AlGa₂In₃GeSb₅ (Fmm2, #42), pair in the far arrangement
functional: DFT (r2SCAN)
calculated widest gap near the Fermi level: 0.327 eV
calculated gap between filled and empty levels: 0.000 eV